First-principles data

Au8Al in C2/m
functional: BLYP
remark: doubtful: it includes the strain energy of another functional's geometry
formation enthalpy: 0.0 eV/atom